Crystal & Symmetry & Case & experimental value & Theory & Remark & Result \\
\hline
Ta5W4 & I4/mmm & - & - & DFT (r2SCAN) & - & a-axis lattice constant 9.729 Å; lattice parameter c 3.225 Å; calculated density 17.84 g/cm^3; mean nearest-neighbour (NN) spacing 2.767 Å; closest atom–atom distance 2.750 Å \\
MoVSe2Te2 & Pm & - & - & r2SCAN+rVV10 & - & cell volume per atom 23.2 A^3/atom \\
W3S4Te2 & Cm & - & - & rev-vdW-DF2 & doubtful: it includes the strain energy of another functional's geometry & E_f -0.64 eV per atom \\
Al2SbBi & I-42d & - & - & sX-LDA & - & computed smallest direct gap 0.749 eV \\
Ga5AlP3As3 & P3m1 & Hg substituting for Ga (Hg(Ga)) (site 1 of 5), 1 in 15 & - & PET-OMat-S+D3(BJ) (machine-learned potential) & - & substitutional energy 1.53 eV \\
Hg4SSe3 & Amm2 & - & - & DFT-PBEsol & - & E_f -0.23 eV per atom \\
TaSe2H & R3m & - & - & HSE06+D3 & - & a-axis lattice constant 3.398 Å; lattice parameter c 20.26 Å; calculated density 8.354 g/cm^3; mean nearest-neighbour (NN) spacing 2.291 Å; mean layer spacing 6.755 Å \\
Pd5Ni2 & I4/mmm & (100) slab, 6.7 Å film & - & DFT-PBEsol & - & magnetic moment per atom 0.40 μB per atom \\
SnGe11 & R3 & neutral Sn monovacancy (V(Sn)), 48-atom cell, Sn-rich & - & BEEF-vdW & doubtful: it includes the strain energy of another functional's geometry & E_f 1.42 eV \\
α-strontium metasilicate & C2/c & Nb substituting for Si (Nb(Si)) (site 2 of 2), 1 in 6 & - & hybrid DFT (HSE06) & - & computed largest Eg near the Fermi energy 3.426 eV; computed E_gap (HOMO-LUMO) 2.351 eV; total magnetization of the cell 1 μB \\
TiCu2Al & Fm-3m & Sn substituting for Al, 1 in 8 & - & DFT (r2SCAN) & - & electronic DOS in a window of about ±0.4 eV centered on the Fermi energy 0.444 states/eV per atom \\
C & Fd-3m & (111) surface, 8.2 Å film, hydrogen-capped & - & DFT-PBEsol & - & ionization potential (IP) 3.67 eV \\
MgTaRu2 & Fm-3m & neutral Mg-on-Ta antisite defect (Mg(Ta)), 32-atom cell & - & LAK & - & electronic DOS in a window of about ±0.4 eV centered on the Fermi energy 0.711 states/eV per atom \\
CoAg3Cu2 & C2/m & (100) slab, 8.2 Å film & - & DFT-PBEsol & - & E_surf 1.40 J/m^2 \\
Pt3TeS2Se3 & Cm & - & - & rVV10 & - & electronic DOS in a window of about ±0.2 eV centered on the Fermi energy 0.224 states/eV per atom \\
Ga3B4P7 & I-4m2 & - & - & DFT (LDA) & doubtful: it includes the strain energy of another functional's geometry & E_f -0.22 eV per atom \\
SrBeAsH & P3m1 & - & - & DFT-PBEsol & - & electron effective mass 0.71 m₀ \\
SiSn & I-4m2 & Mg substituting for Sn (Mg(Sn)) (next to 4 Sn), 1 in 25 & - & hybrid DFT (HSE06) & - & electronic DOS in a window of about ±0.4 eV centered on the Fermi energy 0.112 states/eV per atom \\
Ta6CoSn2 & P31m & - & - & DFT-PBEsol & - & electronic DOS in a window of about ±0.4 eV centered on the Fermi energy 0.662 states/eV per atom \\
Rb2LiTiCl6 & P-3m1 & (10-10) slab, 18.1 Å film & - & SOGGA & doubtful: it includes the strain energy of another functional's geometry & E_surf 0.10 J/m^2 \\
BaCaSb & P4/nmm & (100) slab, 4.9 Å film & - & r2SCAN+D3(BJ)+SOC & - & E_surf 0.47 J/m^2 \\
Pd7Cu4In & P-1 & neutral Pd monovacancy (V(Pd)) (site 3 of 4), 24-atom cell, from the pure elements & - & DFT (r2SCAN) & - & E_f 1.23 eV \\
Ag5Al2 & I4/mmm & - & - & DFT (LDA) & doubtful: it includes the strain energy of another functional's geometry & E_f -0.08 eV per atom \\
UPb2TeO8 & P21/c & (001) slab, 11.9 Å film & - & hybrid DFT (HSE06) & - & EA 2.97 eV \\
Y2CoZn & Fm-3m & (110) surface, 4.8 Å film & - & DFT (LDA) & - & electronic DOS in a window of about ±0.2 eV centered on the Fermi energy 1.024 states/eV per atom \\
BaYMnS4 & P21/m & - & - & DFT (r2SCAN) & - & electronic DOS in a window of about ±0.4 eV centered on the Fermi energy 0.233 states/eV per atom; spin polarization near the Fermi level 99.64 %; maximum local spin moment 3.537 μB \\
CoPd & P3m1 & - & CoPd (phase not stated): ordered moment = 2 μB (for Co, neutron diffraction) & hybrid DFT (HSE06) & doubtful: the cells may be in different spin or electronic states, so their differences needn't come from the stated change & total magnetization of the cell 27.82 μB; maximum local spin moment 2.384 μB \\
GeSb2Te4 & R3m & sheet, 1 layer & - & DFT (LDA) & doubtful & EA 4.92 eV \\
Rb2Cu2Mn2Te3S & C2 & - & - & DFT-PBEsol & not the ground state & cell volume per atom 26.1 A^3/atom \\
FePd2Ni6 & C2/m & - & - & HISS & - & electronic DOS in a window of about ±0.2 eV centered on the Fermi energy 0.280 states/eV per atom; spin polarization near the Fermi level -28.62 %; maximum local spin moment 3.491 μB \\
Pb5CdSe3Te3 & Pmm2 & - & - & vdW-DF-cx & - & computed largest Eg near the Fermi energy 0.496 eV; computed E_gap (HOMO-LUMO) 0.496 eV \\
NbIrIn & P-62m & (10-10) slab, 20.0 Å film & - & hybrid DFT (HSE06) & - & computed energy gap 0.00 eV \\